{"compound": "F_Si in TiSi2(111) (C54 phase, Si termination, depth 0.6 Å)", "system": "unit cell with a < b < c, F leaves the site during geometry optimization", "method": "RPBE on rescaled rev-vdW-DF2 geometries", "remark": "the same calculation in rev-vdW-DF2 missed its lab check on pure metals; the clean surface is partly reconstructed", "substitution energy (F taken from gaseous HF minus ½ H2, Si returned to solid Si) [eV]": -0.25, "segregation energy (from the like site 4.4 Å deep, negative if this site is favored) [eV]": -2.51}
{"compound": "B substituting for one Ru atom 0.8 Å beneath the stepped Ru(10-15) surface", "method": "r2SCAN+rVV10 on rescaled rev-vdW-DF2 geometries", "remark": "the same calculation in rev-vdW-DF2 missed its lab check on pure metals", "substitution energy (B taken from gaseous BH3 minus 3/2 H2, Ru returned to solid Ru) [eV]": -0.40, "segregation energy (from the like site 3.9 Å deep, negative if this site is favored) [eV]": -1.41}
{"compound": "single Ru-for-Si substitution in the terminating Co/Si plane of CoSi2(110)", "method": "RPBE on rescaled rev-vdW-DF2 geometries", "remark": "the same calculation in rev-vdW-DF2 missed its lab check on pure metals; metastable, as a structure with a displaced host atom lies lower", "substitution energy (Ru taken from solid Ru, Si returned to solid Si) [eV]": 1.17, "segregation energy (from the like site 3.8 Å deep, negative if this site is favored) [eV]": 0.41}
{"compound": "Ti in place of one Si atom in the top plane of the Si-terminated hexagonal MoSi2(10-11) surface", "method": "r2SCAN+rVV10 on rescaled rev-vdW-DF2 geometries", "remark": "the same calculation in rev-vdW-DF2 missed its lab check on pure metals", "substitution energy (Ti taken from solid Ti, Si returned to solid Si) [eV]": -0.12, "segregation energy (from the like site 4.5 Å deep, negative if this site is favored) [eV]": -0.63}